Calculated properties

When a (0001) thin film of Ag2Cu intermetallic (~13 Å slab cut parallel to {111} of the cubic parent structure, with Cd occupying the outermost Ag sites) is calculated with PBEsol, the density of states within about 0.2 eV of the Fermi energy is 0.301 states/eV per atom. When the (001) surface plane of cadmium oxide (CdO) (space group Fm-3m) (11.6-Å-thick slab) is calculated with LDA, the density of states within about 0.2 eV of the Fermi energy is 0.055 states/eV per atom.